{"compound": "bare Ir(111)", "system": "ordered monolayer of the carboxylic acid C7H5F9O2 (R-COOH → RCOO* + ½ H2, R = 1H,1H,2H,2H-perfluorohexyl), 2.62 molecules per nm², 1 per cell", "method": "rev-vdW-DF2", "remark": "not checked against measurements", "work function of the bare surface [eV]": 5.79}
{"compound": "Al(111) (clean surface)", "system": "ordered monolayer of the phosphonic acid C11H25O3P (R-PO(OH)2 → RPO3H* + ½ H2, R = undecyl), 4.15 molecules per nm², 2 per cell", "method": "optB88-vdW on rev-vdW-DF2 geometries", "remark": "not checked against measurements; noisy by about 0.05 eV", "work function of the bare surface [eV]": 4.21}